DFT results

LAK on r²SCAN geometries run on amorphous In-Ga-Zn oxide (In:Ga:Zn = 1:1:2), O vacancy (charge +1; the missing O was bonded to 2 In and 2 Zn; nearest metals Zn at 1.9 Å, In at 2.0 Å, In at 2.5 Å, Zn at 3.0 Å and Ga at 3.4 Å) (remark: not checked against measurements; a learned potential made the glass; this form is never the stable one in HSE06) finished: square root of the second central moment of the full EPR spectrum due to In, Ga and H hyperfine interactions = 313.2 mT, rms EPR linewidth ΔB_rms (whole pattern, In, Ga and H hyperfine structure, top-contributing nucleus left out) = 14.7 mT, normalized participation ratio of the spin density (~160-atom cell) = 0.049
r²SCAN run on low-density amorphous structure of InGaZnO4 at 4.75 grams per cubic centimetre, O vacancy (charge +1; the missing O was bonded to 2 In and 1 Ga; nearest metals In at 1.8 Å, Ga at 2.0 Å, Zn at 3.0 Å, In at 3.1 Å and Ga at 3.4 Å) (remark: not checked against measurements; a learned potential made the glass; this form is never the stable one in HSE06) finished: square root of the second central moment of the full EPR spectrum due to In, Ga and H hyperfine interactions = 190.1 mT, rms EPR linewidth ΔB_rms (whole pattern, In, Ga and H hyperfine structure, top-contributing nucleus left out) = 29.7 mT, normalized participation ratio of the spin density (~170-atom cell) = 0.049
r²SCAN run on amorphous In-Zn oxide (In:Zn = 2:1), O vacancy holding one H (charge 0; with one electron trapped on metals) (remark: not checked against measurements; a learned potential made the glass; such forms are almost never the stable ones; most sites may ionize in a larger cell; some sites aren't minima in HSE06) finished: total In, Ga and H hyperfine broadening of the ESR signal (1σ), average of 4 sites = 326.9 mT, narrowest overall EPR linewidth (standard deviation) from In, Ga and H hyperfine interactions across 4 sites = 242.0 mT, standard deviation σ of the entire electron paramagnetic resonance spectrum due to indium, gallium and hydrogen hyperfine splittings, largest of 4 sites = 458.9 mT, 1σ spread over 4 sites in the rms width of the full EPR spectrum due to In, Ga and H hyperfine splittings = 98.9 mT
HSE06 on r²SCAN geometries run on Ga2O3 in the amorphous phase, O vacancy holding one H (charge 0; as H on metal; the missing O was bonded to 3 Ga; nearest metals Ga at 1.8 Å, Ga at 2.2 Å, Ga at 2.2 Å, Ga at 3.0 Å and Ga at 3.2 Å) (remark: not checked against measurements; a learned potential made the glass; this form is never the stable one in HSE06) finished: square root of the second central moment of the full EPR spectrum due to In, Ga and H hyperfine interactions = 171.5 mT, rms EPR linewidth ΔB_rms (whole pattern, In, Ga and H hyperfine structure, top-contributing nucleus left out) = 49.4 mT, normalized participation ratio of the spin density (~180-atom cell) = 0.021
LAK on r²SCAN geometries run on amorphous In-Ga-Zn oxide (In:Ga:Zn = 3:2:1), O vacancy (charge +1; the missing O was bonded to 1 In and 2 Ga; nearest metals Ga at 1.8 Å, Ga at 2.1 Å, In at 2.6 Å, Ga at 3.3 Å and Zn at 3.6 Å) (remark: not checked against measurements; a learned potential made the glass; it may ionize in a larger cell; this form is never the stable one in HSE06) finished: square root of the second central moment of the full EPR spectrum due to In, Ga and H hyperfine interactions = 72.0 mT, rms EPR linewidth ΔB_rms (whole pattern, In, Ga and H hyperfine structure, top-contributing nucleus left out) = 23.9 mT, normalized participation ratio of the spin density (~170-atom cell) = 0.046
HSE06 on r²SCAN geometries run on a-Ga-Zn-O (cation ratio Ga:Zn = 5:1), O vacancy (charge +1; the missing O was bonded to 2 Ga and 1 Zn; nearest metals Ga at 1.9 Å, Ga at 2.0 Å, Zn at 2.5 Å, Ga at 3.0 Å and Ga at 3.2 Å) (remark: not checked against measurements; a learned potential made the glass; this form is never the stable one in HSE06) finished: square root of the second central moment of the full EPR spectrum due to In, Ga and H hyperfine interactions = 82.2 mT, rms EPR linewidth ΔB_rms (whole pattern, In, Ga and H hyperfine structure, top-contributing nucleus left out) = 15.6 mT, normalized participation ratio of the spin density (~170-atom cell) = 0.035
HSE06 on r²SCAN geometries run on amorphous In-Ga-Zn-O (In:Ga:Zn = 3:1:2), O vacancy (charge +1; the missing O was bonded to 2 In and 1 Ga; nearest metals Ga at 1.7 Å, In at 2.1 Å, In at 2.4 Å, Ga at 3.4 Å and Zn at 3.5 Å) (remark: not checked against measurements; a learned potential made the glass; this form is never the stable one in HSE06) finished: square root of the second central moment of the full EPR spectrum due to In, Ga and H hyperfine interactions = 118.7 mT, rms EPR linewidth ΔB_rms (whole pattern, In, Ga and H hyperfine structure, top-contributing nucleus left out) = 72.2 mT, normalized participation ratio of the spin density (~170-atom cell) = 0.041
LAK on r²SCAN geometries run on a-In-Zn-O (cation ratio In:Zn = 1:5), O vacancy (charge +1; the missing O was bonded to 4 Zn; nearest metals Zn at 1.8 Å, Zn at 2.1 Å, Zn at 2.3 Å, Zn at 2.6 Å and Zn at 3.6 Å) (remark: not checked against measurements; a learned potential made the glass; it may ionize in a larger cell; this form is never the stable one in HSE06) finished: square root of the second central moment of the full EPR spectrum due to In, Ga and H hyperfine interactions = 4.6 mT, rms EPR linewidth ΔB_rms (whole pattern, In, Ga and H hyperfine structure, top-contributing nucleus left out) = 2.8 mT, normalized participation ratio of the spin density (~150-atom cell) = 0.090
r²SCAN run on a-Ga-Zn-O (cation ratio Ga:Zn = 1:1), O vacancy (charge +1; the missing O was bonded to 1 Ga and 3 Zn; nearest metals Zn at 1.6 Å, Zn at 1.7 Å, Zn at 2.4 Å, Ga at 3.1 Å and Ga at 3.3 Å) (remark: not checked against measurements; a learned potential made the glass; this form is never the stable one in HSE06) finished: square root of the second central moment of the full EPR spectrum due to In, Ga and H hyperfine interactions = 2.7 mT, rms EPR linewidth ΔB_rms (whole pattern, In, Ga and H hyperfine structure, top-contributing nucleus left out) = 1.8 mT, normalized participation ratio of the spin density (~160-atom cell) = 0.049
LAK on r²SCAN geometries run on a-In-Ga-O (cation ratio In:Ga = 1:5), O vacancy (charge +1; the missing O was bonded to 3 Ga; nearest metals Ga at 1.5 Å, Ga at 2.4 Å, Ga at 2.7 Å, Ga at 2.8 Å and Ga at 3.1 Å) (remark: not checked against measurements; a learned potential made the glass; it may ionize in a larger cell; this form is never the stable one in HSE06) finished: square root of the second central moment of the full EPR spectrum due to In, Ga and H hyperfine interactions = 150.5 mT, rms EPR linewidth ΔB_rms (whole pattern, In, Ga and H hyperfine structure, top-contributing nucleus left out) = 35.4 mT, normalized participation ratio of the spin density (~180-atom cell) = 0.029
r²SCAN run on a-Ga-Zn-O (cation ratio Ga:Zn = 2:1), O vacancy (charge +1; the missing O was bonded to 3 Ga; nearest metals Ga at 1.5 Å, Ga at 2.2 Å, Ga at 2.6 Å, Zn at 3.3 Å and Ga at 3.3 Å) (remark: not checked against measurements; a learned potential made the glass; this form is never the stable one in HSE06) finished: square root of the second central moment of the full EPR spectrum due to In, Ga and H hyperfine interactions = 70.5 mT, rms EPR linewidth ΔB_rms (whole pattern, In, Ga and H hyperfine structure, top-contributing nucleus left out) = 33.8 mT, normalized participation ratio of the spin density (~170-atom cell) = 0.047
r²SCAN run on amorphous In-Ga-Zn oxide (In:Ga:Zn = 1:3:2), O vacancy (charge +1; the missing O was bonded to 2 Ga and 1 Zn; nearest metals Ga at 1.7 Å, Ga at 1.7 Å, Zn at 2.6 Å, Ga at 3.3 Å and Zn at 3.5 Å) (remark: not checked against measurements; a learned potential made the glass; this form is never the stable one in HSE06) finished: square root of the second central moment of the full EPR spectrum due to In, Ga and H hyperfine interactions = 82.4 mT, rms EPR linewidth ΔB_rms (whole pattern, In, Ga and H hyperfine structure, top-contributing nucleus left out) = 18.3 mT, normalized participation ratio of the spin density (~170-atom cell) = 0.036